Computed values

Within vdW-DF-cx, AuCuGa₄ in #123 is found to have a density of states within about 0.2 eV of the Fermi energy of 0.301 states/eV per atom.
CaSn₂ in #227 was studied in DFT-PBEsol, where its cell volume per atom equals 28 Å^3/atom.
ScCo₂Ag in #123 was studied in HSE12s, where its computed energy band gap equals 0.0 eV.
Within DFT-PBEsol, Nb3Ni2 in I4/mmm is found to have a lowest zone-center optical phonon frequency (negative if imaginary) of 98.14 cm⁻¹.